First-principles data

Crystal	Method	Remark	Activation barrier relative to the adsorbed reactant [eV]
elementary step CCC(C)O* + * → CCO* + C2* on Mo(321)	optB88-vdW//rev-vdW-DF2	the same calculation in rev-vdW-DF2 missed its lab check	0.28
cyclo[C(CH2CH3)CH2CH2CH2CH2]* → cyclo[C(CH2CH3)CH2CH2CH2CH]* + H* on Ru(0001)	r2SCAN+rVV10//rev-vdW-DF2	the same calculation in rev-vdW-DF2 missed its lab check; the saddle is mainly another motion than the bond's breaking	0.21